Calculated properties

| compound | system | theory | remark | coverage-averaged reaction energy, 0 → this coverage [eV] |
|---|---|---|---|---|
| initially bare bixbyite In₂O₃(111) surface after replacement of 3.4 O/nm² with Br (2 Br per O replaced) | reaction O(surface) + Br2(g) → 2 Br(surface) + 1/2 O2(g), cell area 1.78 nm² | RPBE//r²SCAN+rVV10 | not checked against measurements; a rebuilt layer, which a real surface needn't reach | -0.28 |
| initially bare β-Si3N4(10-10), after replacing 1.5 N per nm² by 3 Cl each | reaction N(surface) + 3 HCl(g) → 3 Cl(surface) + NH3(g), 1.32 nm² cell | RPA@PBEsol//r²SCAN+rVV10 | not checked against measurements; a rebuilt layer, which a real surface needn't reach | -5.43 |
| (010) surface of NiSi (indexed in Pnma with b as the shortest axis), initially clean, following adsorption of 7.1 fluorine atoms per nm² | reaction F(g) → F(surface), cell area 1.13 nm² | RPBE//r²SCAN+rVV10 | not checked against measurements; a rebuilt layer, which a real surface needn't reach; the starting surface has a lower form | -4.80 |
| HCl-dosed SiO₂ (0001) surface (α-quartz, initially 9.7 geminal Si-OH per nm²) after adsorption of 0.7 HCl per nm² | reaction HCl(g) → HCl(surface, split or whole), cell area 1.44 nm² | r²SCAN+rVV10 | not checked against measurements | -0.31 |